First-principles data

PBEsol+DMFT predicts that cubic SnNi4SiO8 in F-43m (external pressure of 2 GPa) has a long-time d-shell moment in the paramagnet (maximum over sites) of 1.875 Bohr magnetons and a largest instantaneous d-electron local moment of 1.908 Bohr magnetons. GGA-PBEsol gives tetragonal copper indium ditelluride in I-42d (+5.4% shear, axes [110] and [001]) (remark: without LO-TO splitting) a maximum zone-center phonon frequency (no LO-TO splitting) of 180 cm^-1. SCAN+rVV10 predicts that CsCd4As3 in P4/mmm has a formation energy from the elements of -0.30 eV atom⁻¹. r2SCAN meta-GGA gives Mg2GeO4 in Fd-3m (+3.6% uniaxial strain along [001]) a mass density of 4.323 g cm⁻³, a nearest-neighbor distance averaged over all atoms of 1.866 Å, a minimum first-shell distance around Mg of 2.050 Å, a longest Mg–X distance (X = first-shell neighbor) of 2.122 Å and a mean transverse normal strain of -0.941 %. As measured, unstrained Mg2GeO4 (spinel, Fd-3m) has a density of 4.389 g/cm³ (single crystal, 298 K).